First-principles data

r²SCAN run on Ba2 Pd1 Pt1 (space group P2₁/m), (010) facet, 9.2-Å-thick slab finished: surface energy = 0.65 J/m2
PET-OMat-S (machine-learned potential) run on Fe1 Ga1 Nb1 Ni1 (space group I-4m2), (100) facet, 3.8-Å-thick slab finished: surface energy = 1.90 J/m2
r2SCAN+SOC run on Rh4PtGa5 (space group P4/mmm), (110) surface, 8.3 Å film (remark: doubtful: it includes the strain energy of another functional's geometry) finished: surface energy = 1.38 J/m2
HSE run on Al1 As1 Ga1 Sb1 (space group Pmm2), (100) facet, 18.8-Å-thick slab finished: surface energy = 0.63 J/m2
HISS run on Ba2 In2 O5 (space group C2/m), (001) facet, 11.9-Å-thick slab (remark: doubtful: it includes the strain energy of another functional's geometry) finished: surface energy = 1.11 J/m2
optB88-vdW run on Ni3 Ta1 (space group R-3m), (0001) facet, 19.2-Å-thick slab (remark: doubtful: it includes the strain energy of another functional's geometry) finished: surface energy = 2.55 J/m2
r2SCAN+SOC run on Mo2 P4 Ta1 W1 (space group P3m1), (11-20) facet, 4.8-Å-thick slab (remark: doubtful: it includes the strain energy of another functional's geometry) finished: surface energy = 2.28 J/m2
PET-MAD-S 1.6 (machine-learned potential) run on Y3AlN (space group Cmcm), (110) surface, 13.6 Å film finished: surface energy = 1.15 J/m2
HSE run on Mo1 Si10 W4 (space group C2/m), (100) facet, 8.3-Å-thick slab (remark: doubtful: it includes the strain energy of another functional's geometry) finished: surface energy = 2.80 J/m2
HISS+SOC run on La1 O3 Ti1 (space group C2/m), (001) facet, 11.7-Å-thick slab (remark: doubtful: it includes the strain energy of another functional's geometry) finished: surface energy = 1.57 J/m2
mBEEF run on As1 Fe3 (space group P6₃/mmc), (10-10) facet, 4.3-Å-thick slab (remark: doubtful: it includes the strain energy of another functional's geometry) finished: surface energy = 0.85 J/m2
GGA-PBEsol run on Nb5 V1 (space group C2/m), (110) facet, 9.2-Å-thick slab finished: surface energy = 2.63 J/m2